compound & symmetry & case & method & result \\
\hline
monoclinic MgCd7Se3Te5 & Cm & Se-site Sb (SbSe) (site 1 of 2), on 1 of 6 sublattice sites & GAM & theoretical largest energy gap near the Fermi level 0.298 eV; theoretical ε(lowest unoccupied) − ε(highest occupied) 0.000 eV \\
In2AlAs3 & C2 & (100) surface, 12.6 Å film & PET-OMat-S+D3(BJ) (machine-learned potential) & specific surface energy 0.78 J/m² \\